Simulation summary

With RPBE on rescaled r2SCAN geometries, we obtain for a free-standing 0.88 nm thick (0001) film of NbSi2 in P6222 (4 atomic layers, 300 K, current along [11-20]) (remark: not checked against measurements) a width-normalized ballistic conductance of 6.92 G₀/nm, a G_ballistic/A of 0.606 ×10¹⁵ S/m², a bulk-normalized ballistic conductance per area of 1.71 and a (σ/τ)/(σ/τ)_bulk at equal constant τ of 1.49. Calculations on a freestanding 0.89 nm (111) film of Ir in #225 (d = 4 ML, current parallel to [10-1], T = 300 K) with RPBE on rescaled r2SCAN geometries (remark: not checked against measurements) yield a width-normalized ballistic conductance at ΔEF = -0.2 eV of 20.8 G₀/nm, a width-normalized ballistic conductance at ΔEF = -0.1 eV of 20.1 G₀/nm, a width-normalized ballistic conductance at ΔEF = +0.1 eV of 18.8 G₀/nm and a width-normalized ballistic conductance at ΔEF = +0.2 eV of 19.2 G₀/nm. With RPBE on rescaled r2SCAN geometries, we obtain for a freestanding 0.67 nm (111) film of Ta in #229 (d = 7 ML, current parallel to [10-1], T = 300 K) (remark: not checked against measurements; functionals differ widely on its moments) a width-normalized ballistic conductance at ΔEF = -0.2 eV of 5.96 G₀/nm, a width-normalized ballistic conductance at ΔEF = -0.1 eV of 6.45 G₀/nm, a width-normalized ballistic conductance at ΔEF = +0.1 eV of 6.46 G₀/nm and a width-normalized ballistic conductance at ΔEF = +0.2 eV of 4.97 G₀/nm. With RPBE on rescaled r2SCAN geometries, we obtain for a freestanding 1.75 nm (0001) film of MoP in #187 (11-atomic-layer slab, Mo termination on both surfaces, ordered N overlayer adsorbed on the upper one at a coverage of 5.5 atoms/nm², 300 K, current ∥ [1-100]) (remark: not checked against measurements) a width-normalized ballistic conductance of 10.4 G₀/nm, a G_ballistic/A of 0.459 ×10¹⁵ S/m², a bulk-normalized ballistic conductance per area of 0.768, a (σ/τ)/(σ/τ)_bulk at equal constant τ of 0.414 and a ballistic conductance ratio G/G_clean (same crystallographic direction) of 0.757. With RPBE on rescaled r2SCAN geometries, we obtain for a freestanding 4.03 nm (111) film of Ag in #225 (d = 17 ML, current parallel to [10-1], T = 300 K) (remark: not checked against measurements) a width-normalized ballistic conductance of 45.2 G₀/nm, a G_ballistic/A of 0.847 ×10¹⁵ S/m², a bulk-normalized ballistic conductance per area of 0.978 and a (σ/τ)/(σ/τ)_bulk at equal constant τ of 0.950. Calculations on a freestanding 4.04 nm (111) film of NiSi2 in #225 ([1-21] transport at 300 K, 39 atomic layers, two Si-terminated surfaces with an as-cut outer Si–Ni interlayer distance of 0.78 Å) with r²SCAN (remark: not checked against measurements) yield a width-normalized ballistic conductance of 25.1 G₀/nm, a G_ballistic/A of 0.481 ×10¹⁵ S/m², a bulk-normalized ballistic conductance per area of 0.841 and a (σ/τ)/(σ/τ)_bulk at equal constant τ of 0.710. With PBEsol on rescaled r2SCAN geometries, we obtain for a freestanding 1.13 nm (110) film of MoSi2 in #139 (5 atomic layers thick, top surface covered by an ordered fluorine overlayer at 5.6 atoms nm⁻², T = 300 K, current ∥ [1-10]) (remark: not checked against measurements) a width-normalized ballistic conductance at ΔEF = -0.2 eV of 6.89 G₀/nm, a width-normalized ballistic conductance at ΔEF = -0.1 eV of 4.75 G₀/nm, a width-normalized ballistic conductance at ΔEF = +0.1 eV of 4.31 G₀/nm and a width-normalized ballistic conductance at ΔEF = +0.2 eV of 5.18 G₀/nm. With PBEsol on rescaled r2SCAN geometries, we obtain for a freestanding 1.76 nm (111) film of Rh in #225 (d = 8 ML, current parallel to [1-21], T = 300 K) (remark: not checked against measurements; the relaxation wasn't fully converged; functionals differ widely on its moments) a width-normalized ballistic conductance at ΔEF = -0.2 eV of 45.0 G₀/nm, a width-normalized ballistic conductance at ΔEF = -0.1 eV of 41.2 G₀/nm, a width-normalized ballistic conductance at ΔEF = +0.1 eV of 41.6 G₀/nm and a width-normalized ballistic conductance at ΔEF = +0.2 eV of 41.4 G₀/nm. With PBEsol on rescaled r2SCAN geometries, we obtain for a freestanding 0.74 nm (111) film of AlNi in #221 (9-atomic-layer slab, Al termination on both surfaces, ordered O overlayer adsorbed on the upper one at a coverage of 7.1 atoms/nm², 300 K, current ∥ [1-21]) (remark: not checked against measurements) a width-normalized ballistic conductance at ΔEF = -0.2 eV of 5.30 G₀/nm, a width-normalized ballistic conductance at ΔEF = -0.1 eV of 4.82 G₀/nm, a width-normalized ballistic conductance at ΔEF = +0.1 eV of 6.56 G₀/nm and a width-normalized ballistic conductance at ΔEF = +0.2 eV of 6.68 G₀/nm. Calculations on a freestanding 1.8 nm (112) film of TaAs in #109 (thickness: 16 atomic layers, surfaces: nonequivalent, top termination: Ta, temperature: 300 K, current direction: [11-1]) with RPBE on rescaled r2SCAN geometries (remark: not checked against measurements; functionals differ widely on its moments) yield a width-normalized ballistic conductance at ΔEF = -0.2 eV of 2.67 G₀/nm, a width-normalized ballistic conductance at ΔEF = -0.1 eV of 3.19 G₀/nm, a width-normalized ballistic conductance at ΔEF = +0.1 eV of 3.55 G₀/nm and a width-normalized ballistic conductance at ΔEF = +0.2 eV of 3.09 G₀/nm. Calculations on a freestanding 0.92 nm (111) film of CoSi2 in #225 ([10-1] transport at 300 K, 9 atomic layers, two Si-terminated surfaces with an as-cut outer Si–Co interlayer distance of 0.77 Å) with RPBE on rescaled r2SCAN geometries (remark: not checked against measurements) yield a width-normalized ballistic conductance at ΔEF = -0.2 eV of 12.3 G₀/nm, a width-normalized ballistic conductance at ΔEF = -0.1 eV of 12.5 G₀/nm, a width-normalized ballistic conductance at ΔEF = +0.1 eV of 9.72 G₀/nm and a width-normalized ballistic conductance at ΔEF = +0.2 eV of 7.63 G₀/nm. With PBEsol on rescaled r2SCAN geometries, we obtain for a freestanding 1.86 nm (111) film of Cu in #225 (9 atomic layers thick, top surface covered by an ordered oxygen overlayer at 9 atoms nm⁻², T = 300 K, current ∥ [1-21]) (remark: not checked against measurements; functionals differ widely on its moments) a width-normalized ballistic conductance at ΔEF = -0.2 eV of 20.8 G₀/nm, a width-normalized ballistic conductance at ΔEF = -0.1 eV of 21.6 G₀/nm, a width-normalized ballistic conductance at ΔEF = +0.1 eV of 21.0 G₀/nm and a width-normalized ballistic conductance at ΔEF = +0.2 eV of 21.2 G₀/nm.